Calculated properties

| Crystal | Symmetry | Theory | Result |
|---|---|---|---|
| rutile SnO2 | - | DFT-LDA | hole mass (harmonic mean over directions) 1.373 m_e |
| SnAu | Pm-3m | DFT-LDA | transverse speed of sound in a polycrystal 0.993 km/s; elastic Debye temperature 122.8 K |